the aqueous cleavage of the Si-H bond of Si(OSiH3)3-H (a cluster model of silicon's native oxide) by OH⁻, 3 further explicit waters, etchant at 1 mol/L, associative path by ωB97M-V/SMD//B3LYP-D4 (remark: this method missed its lab check) => free energy of intermediate 1 (adduct) at 25 °C with respect to the separated reactants 4.4 kJ mol⁻¹, G(INT2) − G(separated reactants) at 25 °C (bond broken, new group on the center) 18.4 kJ mol⁻¹
the aqueous cleavage of the Y-O bond of YCl2(H2O)-OY(OH)2(H2O) (a cluster model of Y2O3) by H2O2 (keeping its O-O bond), 3 further explicit waters, etchant at 1 mol/L, a path on which the metal first binds the new group by PBE0-D3(BJ)/SMD//B3LYP-D4 (remark: this method missed its lab check; a structure keeps a stray imaginary mode; includes the metal's uptake of water; the metal may hold too few waters; forms with a further bridge, which can be much lower, were left out) => ΔG of the first intermediate (bond unbroken, new non-aqua ligand on the metal) vs. separated reactants at 25 °C -90.8 kJ mol⁻¹
GeH(OH)2-SiH3 + H2O2 reaction in water (Ge–Si bond oxidation, cluster model of SiGe), extra explicit H2O: 3, etchant: 1 mol/L, reaction type: multistep oxidation by ωB97M-V/C-PCM//B3LYP-D4 (remark: this method missed its lab check) => G(INT1) − G(separated reactants) at 25 °C with the bond intact 70.1 kJ mol⁻¹
aqueous cleavage of the Sn-O bond of Sn(OH)3-OIn(OH)2(H2O) (a cluster model of an oxide of In, Ga, Zn or Sn, such as IGZO or ITO) by HF with H3O⁺, microsolvated by 3 additional H2O, c(preassociated etchant) = 1 mol/L, entering ligand first adds to the metal center by r2SCAN-D4/SMD//B3LYP-D4 (remark: this method missed its lab check; includes the metal's uptake of water; the metal may hold too few waters; forms with a further bridge, which can be much lower, were left out) => ΔG of the first intermediate (bond unbroken, new non-aqua ligand on the metal) vs. separated reactants at 25 °C -186.3 kJ mol⁻¹, ΔG(IM2) relative to isolated reactants (bond unbroken, new metal-bound group other than H₂O, T = 25 °C) -137.3 kJ mol⁻¹, Gibbs free energy of TS3 (Sn-O bond cleavage) relative to the separated reactants at 25 °C -132.2 kJ mol⁻¹, Gibbs free energy change from the separated reactants to the product complex at 25 °C -162.4 kJ mol⁻¹
the aqueous cleavage of the Si-O bond of Si(OH)F2-OSiH3 (a cluster model of SiO2) by H2F3⁻, 3 further explicit waters, etchant at 1 mol/L, associative path by r2SCAN-D4/SMD//B3LYP-D4 (remark: this method missed its lab check) => free energy of intermediate 1 (adduct) at 25 °C with respect to the separated reactants -9.4 kJ mol⁻¹
Si-N bond breaking by H2O (H3PO4-assisted, aqueous, Si3N4 cluster model Si(NHSiH3)F2-NHSiH3), 3 additional explicit H₂O, etchant at 1 mol L⁻¹, associative reaction path by LC-ωPBE-D3(BJ)/SMD//B3LYP-D4 (remark: this method missed its lab check) => free energy of intermediate 1 (adduct) at 25 °C with respect to the separated reactants 19.2 kJ mol⁻¹
aqueous reaction Al(OH)2(H2O)-OSi(OH)3 + NH3 (Al–O cleavage, Al silicate cluster model), 3 extra explicit H2O, [etchant] = 1 M, incoming ligand coordinates to the metal first by ωB97M-V/C-PCM//B3LYP-D4 (remark: this method missed its lab check; includes the metal's uptake of water; the metal may hold too few waters; forms with a further bridge, which can be much lower, were left out) => ΔG of the first intermediate (bond unbroken, new non-aqua ligand on the metal) vs. separated reactants at 25 °C -25.8 kJ mol⁻¹